Calculated properties

Compound & Space group & Method & Remark & Magnetic moment per atom [Bohr magnetons per atom] \\
\hline
LiMg & Imma & r²SCAN+rVV10 & - & 0.00 \\
Gd₂Pd₂Cd & P4/mbm, #127 & r2SCAN meta-GGA & - & 0.00 \\
CaZnBi₂ & I4/mmm, #139 & r²SCAN+rVV10 & - & 0.00 \\
LaGd₁₅Cu₁₆O₄₈ & R32, #155 & r²SCAN+U & the magnetic order is undecided & 0.09 \\
YBiV2O8 & I-4m2 & HSE06 hybrid DFT & - & 0.00 \\
SrAl₅ & P6/mmm, #191 & r²SCAN+rVV10 & - & 0.00 \\
BaSiO₃ & R3̄m, #166 & r2SCAN meta-GGA & - & 0.00 \\
BiGaTe₂ & R3̄m, #166 & r²SCAN+rVV10 & - & 0.00 \\
Ca₁₆MnSi₇O₃₂ & P1, #1 & r2SCAN meta-GGA & the magnetic order is undecided & 0.05 \\
Y3SbO6 & R3 & r2SCAN meta-GGA & - & 0.00 \\
monoclinic ZnWO₄ & - & r²SCAN+U+rVV10 & - & 0.00 \\
Cd₂₄Zn₇RuO₃₂ & Cm, #8 & r2SCAN meta-GGA & the magnetic order is undecided & 0.00 \\
ordered Mg₁.₅Zn₀.₅Au & Cmmm, #65 & r2SCAN meta-GGA & - & 0.00 \\
Ta3AlC & Cmcm & DFT (PBEsol) & - & 0.00 \\
Ta₂CH₂ & P3̄m1, #164 & r2SCAN meta-GGA & - & 0.00 \\
Sm₈Pd₇ZnSb₁₆ & I4̄m2, #119 & r2SCAN meta-GGA & 4f moments left out & 0.00 \\